SiO2(101) (α-cristobalite, 4.9 single silanols/nm²), band of the symmetric N-C stretch of CH3 bonded to N (3 modes per cell) at the reacting site before the step O-Mo(NMe2)3* → O-MoH(NMe2)2* + MeN=CH2 (earlier: Mo(NMe2)4 binds at O-H and loses NMe2 as HNMe2), A_cell = 1.6 nm² by PBEsol → mean length of the stretching bonds 1.459 Å
(0001)-oriented β-Si3N4 with 6.0 NH2 and 6.0 NH surface species per nm², band of the Si-N stretch of NH2 bonded to Si (3 modes per cell) at the reacting site before the step N-H* + SiPh(OMe)3 → N-SiPh(OMe)2* + MeOH, A_cell = 1.5 nm² by PBEsol → mean length of the stretching bonds 1.732 Å